DFT results

## Cu in #225, close-packed step with a triangular microfacet (type B) between (111) terraces, unreconstructed, one layer high
r2SCAN+rVV10 on rescaled PBEsol geometries results
remark: not checked against measurements; fitted to a few narrow terraces
step interaction parameter A (E_int/L = A/w² for step length L and terrace width w): 195 meV Å

## Ir in #225, [011] step on the (100) surface, unreconstructed, one layer high
DFT-PBEsol results
remark: not checked against measurements; not converged with the slab's thickness or the k-mesh; fitted to a few narrow terraces
step interaction parameter A (E_int/L = A/w² for step length L and terrace width w): 317 meV Å

## Ta in #229, [001] step on the (110) surface, unreconstructed, one layer high
r2SCAN+rVV10 on rescaled PBEsol geometries results
remark: not checked against measurements; fitted to a few narrow terraces
step interaction parameter A (E_int/L = A/w² for step length L and terrace width w): 362 meV Å

## TiN in #225, [010] step on the (100) surface, unreconstructed, one layer high
LDA on rescaled PBEsol geometries results
remark: not checked against measurements; fitted to a few narrow terraces
step interaction parameter A (E_int/L = A/w² for step length L and terrace width w): 832 meV Å

## Mo in Im-3m, step along [01-1] (that of faces tilted towards (111)) on the (211) surface, unreconstructed, one layer high
RPBE on rescaled PBEsol geometries results
remark: not checked against measurements; not converged with the slab's thickness or the k-mesh; not resolved from the numerical error
step interaction parameter A (E_int/L = A/w² for step length L and terrace width w): -458 meV Å

## Rh in #225, densely packed, square-faceted A step on the (111) facet, unreconstructed, one layer high
RPBE on rescaled PBEsol geometries results
remark: not checked against measurements; not resolved from the numerical error
step interaction parameter A (E_int/L = A/w² for step length L and terrace width w): 194 meV Å

## NiAl in #221, step (edge ∥ [010]) on the (100) surface (Al termination), unreconstructed, one layer high
LDA on rescaled PBEsol geometries results
remark: not checked against measurements; not converged with the slab's thickness or the k-mesh; fitted to a few narrow terraces
step interaction parameter A (E_int/L = A/w² for step length L and terrace width w): 762 meV Å

## RuAl in #221, [1-11] step on the (110) surface, unreconstructed, one layer high
DFT-PBEsol results
remark: not checked against measurements; not resolved from the numerical error
step interaction parameter A (E_int/L = A/w² for step length L and terrace width w): -35 meV Å